Relaxed structures from a DFT study of the recoil ejection of S from the surface of initially bare Cu(110), then modified (added S: 11.2 per nm²)

They can include metastable forms, forms that only their symmetry keeps from distorting, and reference structures, such as a clean host or a free molecule. Many lattices were held, and may come from another functional. Learned potentials proposed many of the starting structures, and made any amorphous part.

A slab (64 Cu and 8 S atoms), relaxed in r2SCAN with the first 24 atoms held:
72
Lattice="10.07 0 0 0 7.1206 0 0 0 24.9" pbc="T T F"
Cu 1.259 1.78 2
Cu 3.776 1.78 2
Cu 6.294 1.78 2
Cu 8.811 1.78 2
Cu 1.259 5.34 2
Cu 3.776 5.34 2
Cu 6.294 5.34 2
Cu 8.811 5.34 2
Cu 0 0 3.259
Cu 2.518 0 3.259
Cu 5.035 0 3.259
Cu 7.552 0 3.259
Cu 0 3.56 3.259
Cu 2.518 3.56 3.259
Cu 5.035 3.56 3.259
Cu 7.552 3.56 3.259
Cu 1.259 1.78 4.518
Cu 3.776 1.78 4.518
Cu 6.294 1.78 4.518
Cu 8.811 1.78 4.518
Cu 1.259 5.34 4.518
Cu 3.776 5.34 4.518
Cu 6.294 5.34 4.518
Cu 8.811 5.34 4.518
Cu 0.002 0 5.817
Cu 2.5 0 5.801
Cu 5.024 0 5.775
Cu 7.566 0 5.794
Cu 0.002 3.56 5.817
Cu 2.5 3.56 5.801
Cu 5.024 3.56 5.775
Cu 7.566 3.56 5.794
Cu 3.741 1.78 7.03
Cu 6.291 1.78 7.033
Cu 3.742 5.34 7.03
Cu 6.291 5.34 7.033
Cu 1.249 1.78 7.117
Cu 8.85 1.78 7.113
Cu 1.249 5.34 7.117
Cu 8.85 5.34 7.112
Cu 2.514 0 8.349
Cu 4.993 0 8.277
Cu 7.61 0 8.312
Cu 2.514 3.56 8.349
Cu 4.993 3.56 8.277
Cu 7.61 3.56 8.312
Cu 0.017 0 8.424
Cu 0.017 3.56 8.424
S 6.371 1.78 9.446
S 6.371 5.34 9.448
Cu 3.826 1.78 9.59
Cu 3.825 5.34 9.59
Cu 1.263 1.78 9.713
Cu 1.263 5.34 9.714
Cu 8.776 1.78 9.76
Cu 8.777 5.34 9.76
Cu 5.271 0 10.752
Cu 5.272 3.56 10.753
Cu 2.71 0 10.889
Cu 2.709 3.56 10.889
Cu 0.003 0 11.07
Cu 0.003 3.56 11.07
S 1.943 1.78 12.054
S 8.796 1.78 12.056
S 1.945 5.341 12.053
S 8.798 5.34 12.057
Cu 7.464 0 12.278
Cu 7.465 3.561 12.281
Cu 4.153 1.78 12.357
Cu 4.153 5.34 12.359
S 5.402 0 12.978
S 5.402 3.559 12.978
